DFT results

rock-salt MgO with 1 B in place of Mg and 1 Li in place of Mg in a 16 f.u. cell (lowest arrangement found, stress-free, space group Cm) was studied in r2SCAN+rVV10 (remark: not checked against measurements), where its mean distance between magnesium and its coordinating neighbours equals 2.083 Å, its minimum bond length around Mg equals 1.956 Å, its effective coordination number (ECN) of magnesium equals 5.7, its largest deviation of Mg from its ideal lattice site equals 0.18 Å, its mean distance between boron and its coordinating neighbours equals 1.408 Å and its minimum bond length around B equals 1.397 Å.